## (103)-oriented intermetallic LaNi$_{2}$Al$_{5}$ surface in Immm, top layer Ni, then LaAl$_{5}$
r2SCAN results
E$_{vac}$ − E$_{F}$: 4.09 eV

## Sr3Si2As4 in C2/c, Sn on As's site, site 8f at 0.25 0.2 0.28
r²SCAN+rVV10 with HSE06 band edges results
luminescence band width at 300 K for capture of a hole by the defect with charge -1: 0.25 eV

## zinc-blende GaAs, point defect $\mathrm{V_{As}}$
r²SCAN with HSE06 band edges results
unpaired electron number in the q = +1 state: 0.00
unpaired electron number in the q = 0 state: 1
unpaired electron number in the q = -1 state: 0.00
unpaired electron number in the q = -3 state: 0.00

## CrSeI in Cmcm
r²SCAN+rVV10 results
shortest interlayer contact: 4.18 Å

## (100)-oriented intermetallic Ba$_{3}$ZnAl$_{4}$ surface in Pmmn, top layer Al, then Ba$_{3}$ZnAl$_{2}$
r2SCAN results
scalar surface stress ½ Tr f (positive if tensile): 0.4 N/m

## hafnium gallium carbide (Hf$_{2}$GaC) in R-3m, (10-11) face, top layer a half-occupied layer of Ga, then Hf
r2SCAN results
scalar surface stress ½ Tr f (positive if tensile): 1.4 N/m

## (10-11)-oriented shandite-type Rh$_{3}$In$_{2}$S$_{2}$ surface, top layer a half-occupied layer of RhIn, then S
r2SCAN results
scalar surface stress ½ Tr f (positive if tensile): 1.1 N/m

## silver scandium sulfide (AgScS$_{2}$) in P-3m1, point defect $\mathrm{F_{S}}$
r²SCAN with HSE06 band edges results
(1+/1-) charge transition level above the VBM: 1.75 eV
(1+/1-) charge transition level below the CBM: 0.19 eV